(100)-oriented YTiGe surface (I4/mmm), 8.0 Å thick layer; PBEsol+DMFT; max. long-lived d moment (PM state) 0.926 Bohr magnetons; largest instantaneous d-shell moment m_inst 1.869 Bohr magnetons; m*/m_band 1.297
TiMo2VS8 (P3m1), P_S (site 2 of 8), 1-in-24 replacement; PBEsol+DMFT; max. long-lived d moment (PM state) 0.529 Bohr magnetons; largest instantaneous d-shell moment m_inst 1.832 Bohr magnetons